DFT results

Task: estimate the MACE-MPA-0 (machine-learned potential) result for BaSr3Pd4Te4 (#5).
Answer: enthalpy of formation -1.2 eV/atom

Task: estimate the EAM (force field) result for TiTa2Mo6 (#162).
Answer: mean atomic volume 16 Å3/atom

Task: estimate the HSE12 result for the (10-10) surface plane of CsIBr2 (#166) (d_slab = 7.4 Å).
Answer: calculated band gap E_g 3.3 eV

Q: What does GGA-PBEsol give for a Li_i^0 center in CdHg2Te3 (#156) (36-atom cell, μ_i = μ_i(pure element)) (remark: doubtful)?
A: The ΔE_f is -0.7 eV.

Q: What does r2SCAN+D3(BJ) give for the (11-20) surface plane of Mg3TiRh4 (#166) (d_slab = 10.9 Å) (remark: doubtful: it includes the strain energy of another functional's geometry)?
A: The surface energy is 2.2 J m-2.

Task: estimate the r2SCAN+rVV10 result for a v_Mo^0 center in Ta3W4Mo (#146) (calculated in a cell of 32 atoms).
Answer: density of states within about 0.4 eV of the Fermi energy 0.714 states/eV per atom

Task: estimate the r²SCAN result for SrAuP (#36).
Answer: mean atomic volume 25 Å3/atom

Q: What does r²SCAN give for ZrPdNiSn (#216)?
A: The density of states within about 0.4 eV of the Fermi energy is 0.475 states/eV per atom.

Task: estimate the BEEF-vdW result for W2IrCo (#123).
Answer: density of states within about 0.4 eV of the Fermi energy 0.599 states/eV per atom

Task: estimate the HSE result for the (010) surface plane of CaRuGa2 (#62) (d_slab = 10.2 Å).
Answer: density of states within about 0.2 eV of the Fermi energy 0.404 states/eV per atom

Task: estimate the vdW-DF result for the (101) surface of La4YSn3 (I4/mcm) (13.9 Å film).
Answer: density of states within about 0.2 eV of the Fermi energy 1.221 states/eV per atom

Q: What does r²SCAN give for a Cl_Te center in Pd6SnTe2 (#157) (site fraction 1/12)?
A: The density of states within about 0.4 eV of the Fermi energy is 0.414 states/eV per atom.

Task: estimate the TM result for a Pd_Au center in ZrAuCu (#187) (16.7% Pd substitution).
Answer: density of states within about 0.4 eV of the Fermi energy 0.687 states/eV per atom

Task: estimate the HISS result for a Ca_Mg center in MgLa2Cu4Si3 (#115) (site fraction 1/4).
Answer: density of states within about 0.4 eV of the Fermi energy 0.325 states/eV per atom

Task: estimate the MACE-MPA-0 (machine-learned potential) result for the (010) surface plane of W4Mo4Cr (#69) (d_slab = 14.0 Å).
Answer: surface energy 3.4 J m-2

Q: What does r²SCAN give for a Cd_Ga center in Heusler NbCo2Ga (site fraction 1/8)?
A: The density of states within about 0.4 eV of the Fermi energy is 0.334 states/eV per atom, the degree of spin polarisation around E_F is 57.71 %, the total spin moment m_s of the cell is 15 Bohr magnetons and the maximum atom-resolved spin moment is 1.131 Bohr magnetons.

Q: What does r2SCAN+SOC give for the (100) surface plane of Hf2Ti2BiSb (#107) (d_slab = 5.9 Å)?
A: The density of states within about 0.2 eV of the Fermi energy is 1.237 states/eV per atom.

Q: What does GGA-PBEsol give for In3Se4 (#12)?
A: The incompressibility is 43 GPa.

Q: What does DFT-LDA give for CaZn2Sn2 (#129)?
A: The density of states within about 0.4 eV of the Fermi energy is 0.238 states/eV per atom.

Task: estimate the GGA-PBEsol result for a B_i^0 center in PbB2ZrO6 (#148) (30-atom cell, μ_i = μ_i(pure element)).
Answer: ΔE_f 3.6 eV

Task: estimate the HSE result for a Ni_Co^0 center in Rb2CoNi2S4 (#69) (calculated in a cell of 36 atoms).
Answer: calculated width of the largest electronic gap close to E_F 2.224 eV, calculated HOMO-LUMO gap 2.224 eV, total spin moment m_s of the cell 3 Bohr magnetons and maximum atom-resolved spin moment 1.075 Bohr magnetons

Q: What does rVV10 give for a freestanding sheet of CoTeBr (#59) (layer number N = 1)?
A: The magnetic moment is 0.0 μB per atom.

Q: What does HSE give for the (100) surface plane of Ti2PtAl3 (#65) (d_slab = 9.5 Å) (remark: doubtful: it includes the strain energy of another functional's geometry)?
A: The surface energy is 2.1 J m-2.

Q: What does GGA-PBEsol give for the (110) surface of RuCuAl2 (Fm-3m) (4.2 Å film)?
A: The surface energy is 1.7 J m-2.